| Compound | Space group | System | Theory | Calculated smallest direct gap [eV] |
|---|---|---|---|---|
| Ga2AlP3 | I-4m2 | on the lattice of Ga2AlAs3 | HSE06@PBE | 2.013 |
| ZnBiSbTe4 | - | two-dimensional (2D) nanosheet | PBE | 0.818 |
| AlB7P8 | Pmm2, No. 25 | - | HSE06@PBE | 1.168 |
| spinel cadmium indate | - | uniaxial [110] strain of +1% | PBE | 0.935 |